{"formula": "ScPdAuAg", "sg": "I-4m2", "case": "(100) surface, 8.0 Å film", "xc": "DFT (LDA)", "remark": "doubtful: it includes the strain energy of another functional's geometry", "surface energy [J m⁻²]": 1.94}
{"formula": "SnSc3(111)", "sg": "Pm-3m", "case": "10.3 Å film", "xc": "PET-OMAD-S (machine-learned potential)", "surface energy [J m⁻²]": 1.18}
{"formula": "SnHgAg2S2Te2", "sg": "C2", "case": "In substituting for Hg, 1 in 4", "xc": "AM05", "remark": "doubtful: it includes the strain energy of another functional's geometry", "ΔE_sub [eV]": -0.29}
{"formula": "VLuO4(001)", "sg": "P2/c", "case": "7.6 Å film", "xc": "DFT (r2SCAN)", "remark": "doubtful: it includes the strain energy of another functional's geometry", "surface energy [J m⁻²]": 0.59}
{"formula": "IrNbTa2", "sg": "P4_2/mmc", "case": "neutral missing Ir atom, 32-atom cell", "xc": "HISS", "mean density of states in a window of roughly ±0.4 eV centred on E_F [states/eV per atom]": 0.486}
{"formula": "Cu2Hf(10-11)", "sg": "P6/mmm", "case": "15.6 Å film", "xc": "DFT (r2SCAN)", "mean nearest-neighbour (NN) spacing [Å]": 2.515, "slab thickness between the outermost nuclei [Å]": 14.35, "shortest interatomic distance [Å]": 2.394}
{"formula": "TaTi3Si2Ge2", "sg": "Pmm2", "case": "neutral Ta-on-Ge antisite (site 1 of 2), 32-atom cell", "xc": "vdW-DF2", "mean density of states in a window of roughly ±0.4 eV centred on E_F [states/eV per atom]": 0.657}
{"formula": "La4Ba2As3N2", "sg": "I4/mmm", "case": "neutral missing La atom, 33-atom cell", "xc": "DFT (r2SCAN)", "max. displacement of host atoms [Å]": 0.685}
{"formula": "LuH2Br", "sg": "R-3m", "case": "sheet, 2 layers", "xc": "PET-OMAD-S+D3(BJ) (machine-learned potential)", "energy of cleavage [J m⁻²]": 0.49}
{"formula": "CaMgAu2", "sg": "P4/mmm", "xc": "rVV10", "calculated band gap [eV]": 0.00}
{"formula": "Hf3Zr2Ti2N7", "sg": "C2/m", "case": "(001) surface, 13.9 Å film", "xc": "hybrid DFT (HSE06)", "work function [eV]": 2.22}
{"formula": "AgCu7Sr2As4", "sg": "Pm", "case": "middle pair", "xc": "SevenNet-l3i5 (machine-learned potential)", "pair interaction energy E_int (negative values indicate attraction) [eV]": -0.072}
{"formula": "GaCoGe(110)", "sg": "F-43m", "case": "9.8 Å film", "xc": "BEEF-vdW", "remark": "doubtful: it includes the strain energy of another functional's geometry", "surface energy [J m⁻²]": 1.08}
{"formula": "In2S2Se", "case": "sheet", "xc": "r2SCAN+SOC", "IP [eV]": 6.79}
{"formula": "4Hc-TaSe2", "sg": "P63mc", "case": "W substituting for Ta (site 1 of 2), 1 in 12", "xc": "optB88-vdW", "mean density of states in a window of roughly ±0.4 eV centred on E_F [states/eV per atom]": 0.655}
{"formula": "Sn2Zn3Au2", "sg": "P6_3/mmc", "case": "Cd substituting for Au (11-fold site), 1 in 12", "xc": "hybrid DFT (HSE06)", "remark": "doubtful", "ΔE_sub [eV]": 1.15}